{"compound": "K5Hg3Sn2Bi", "space_group": "Cmc21", "method": "r2SCAN+rVV10", "volume [Å³ per atom]": 35.8}
{"compound": "MgMn2MoO6", "space_group": "R3", "method": "r2SCAN+U", "volume [Å³ per atom]": 11.0}
{"compound": "Mn4SiTe2", "space_group": "I4/mmm", "method": "r2SCAN+rVV10", "formation energy [eV per atom]": -0.36}
{"compound": "LaScHfO5", "space_group": "Fddd", "method": "DFT (r2SCAN)", "net magnetic moment [μB per atom]": 0.00}